Relaxed structures from a DFT study of Ru(EtCp)2 adsorbed on a free monolayer of MoS2, with one top S in 16 missing

They can include metastable forms and reference structures, such as a clean host or a free molecule. Learned potentials proposed many of the starting structures, and made any amorphous part.

A slab (C14H18Mo16RuS31), relaxed in r2SCAN+rVV10 with the first atom held:
80
Lattice="12.6927 0 0 -6.3464 10.9922 0 0 0 27" pbc="T T F"
S 1.587 0.916 5.052
S -3.192 9.2 5.049
S 6.332 9.178 5.002
S 4.75 0.938 5.101
S 7.916 0.937 5.1
S 11.077 0.914 5.053
S -0.013 3.677 5.08
S 3.17 3.676 5.096
S 6.332 3.679 5.105
S 9.496 3.675 5.093
S -1.601 6.428 5.076
S 1.576 6.426 5.079
S 4.769 6.422 5.055
S 7.895 6.425 5.052
S -0.013 9.187 5.088
S 3.166 9.197 5.052
Mo -0.015 1.816 6.61
Mo 3.154 1.837 6.647
Mo 9.512 1.836 6.645
Mo -1.605 4.594 6.636
Mo 1.577 4.593 6.638
Mo 7.913 4.608 6.647
Mo -0.013 7.349 6.633
Mo -3.212 7.361 6.605
Mo 3.186 7.358 6.609
Mo 6.33 7.402 6.57
Mo -4.819 10.067 6.567
Mo -1.61 10.095 6.642
Mo 1.583 10.094 6.642
Mo 4.793 10.064 6.57
Mo 6.333 1.85 6.661
Mo 4.753 4.608 6.65
S 1.526 0.859 8.163
S 4.738 0.926 8.208
S 7.93 0.925 8.209
S 11.138 0.857 8.166
S -0.015 3.657 8.177
S 3.156 3.682 8.203
S 6.334 3.694 8.213
S 9.51 3.681 8.198
S -1.619 6.441 8.172
S 1.591 6.44 8.176
S 4.786 6.509 8.171
S 7.881 6.511 8.158
S -3.265 9.174 8.157
S -0.014 9.173 8.196
S 3.237 9.172 8.157
H 7.047 9.212 9.786
H 6.886 5.607 10.625
H 4.485 9.491 10.585
H 2.875 0.547 10.763
H 9.269 5.115 10.846
C 6.718 9.441 10.789
H -3.399 6.877 10.881
H -3.234 9.062 11.137
C 5.36 9.592 11.208
H 4.325 5.939 11.385
C -3.126 5.98 11.443
H -2.04 5.955 11.54
C 6.553 5.878 11.615
C 3.234 0.144 11.713
H 4.326 0.171 11.7
C -5.12 9.65 11.922
C -3.627 9.71 11.924
C 5.194 6.053 12.017
Ru 6.265 7.935 12.296
H 2.884 0.808 12.506
C 5.363 9.895 12.602
C 7.401 6.115 12.745
C 8.89 5.969 12.806
H -3.248 9.318 12.873
C 6.722 9.929 13.04
H 4.492 10.065 13.216
H 9.129 5.029 13.319
C 5.189 6.399 13.402
H -3.395 6.767 13.434
C 6.546 6.44 13.848
H 4.315 6.596 14.004
H -5.631 10.137 14.044
H 6.878 6.669 14.85

A slab (C14H18Mo16RuS31), relaxed in r2SCAN+rVV10 with the first atom held:
80
Lattice="12.6927 0 0 -6.3464 10.9922 0 0 0 27" pbc="T T F"
S 1.587 0.916 5.052
S 6.331 9.175 5.006
S 4.747 0.933 5.108
S 7.912 0.933 5.109
S 11.072 0.914 5.057
S -0.017 3.68 5.082
S 3.166 3.674 5.101
S 6.328 3.676 5.109
S 9.492 3.674 5.096
S -1.606 6.432 5.086
S 1.57 6.428 5.087
S 4.764 6.422 5.06
S 7.893 6.423 5.059
S -3.195 9.197 5.057
S -0.016 9.185 5.101
S 3.162 9.196 5.06
Mo -0.018 1.817 6.609
Mo -1.61 4.594 6.639
Mo 1.573 4.592 6.643
Mo -0.017 7.349 6.645
Mo -3.219 7.362 6.615
Mo 3.183 7.358 6.617
Mo 6.327 7.399 6.575
Mo -4.822 10.067 6.572
Mo 4.792 10.063 6.574
Mo 3.15 1.835 6.652
Mo 6.33 1.848 6.667
Mo 9.507 1.837 6.651
Mo 4.75 4.606 6.654
Mo 7.909 4.605 6.651
Mo -1.616 10.091 6.652
Mo 1.582 10.092 6.654
S 1.518 0.857 8.166
S 4.735 0.924 8.213
S 7.928 0.926 8.218
S 11.136 0.861 8.166
S -0.021 3.657 8.176
S 3.153 3.68 8.207
S 6.33 3.692 8.218
S 9.506 3.682 8.204
S -1.626 6.439 8.182
S 1.589 6.437 8.184
S 4.783 6.506 8.173
S 7.873 6.503 8.166
S -3.277 9.178 8.172
S -0.017 9.172 8.208
S 3.244 9.171 8.169
H 6.874 9.529 9.865
H 3.03 1.365 10.509
H -4.079 7.672 10.795
H 1.66 3.341 10.878
C 7.018 9.247 10.899
H 11.603 0.365 11.026
H 0.464 2.049 10.976
H 3.739 9.336 11.131
H -1.572 10.387 11.095
C -4.762 8.261 11.387
C 3.187 0.929 11.483
C 0.903 2.887 11.522
H 0.124 3.632 11.688
H 2.988 10.769 11.844
C -2.233 10.879 11.793
C 5.163 10.763 11.939
C 6.297 9.794 12.01
C 3.806 10.054 11.951
Ru -4.254 10.19 12.27
C 2.507 1.313 12.682
H 11.567 0.472 12.778
C 1.511 2.421 12.838
C 7.777 8.189 12.805
H 3.661 9.506 12.884
C 6.775 9.132 13.186
C -2.33 10.612 13.192
H 2.005 3.269 13.327
H 0.723 2.095 13.524
H 8.324 7.538 13.47
C 3.026 0.495 13.736
H -1.758 9.879 13.74
H 6.429 9.318 14.193
H 2.721 0.541 14.772
